Simulation summary

reaction of SiH(CH<sub>3</sub>)<sub>3</sub> with HBr to form SiBr(CH<sub>3</sub>)<sub>3</sub> and H<sub>2</sub> in the gas phase by ωB97X-D3(BJ) -> activation entropy at 298 K and 1 bar (from separated reactants, singlet path) -139.5 J/(mol K), zero-point contribution to the activation enthalpy (from separated reactants, singlet path) 5.4 kJ/mol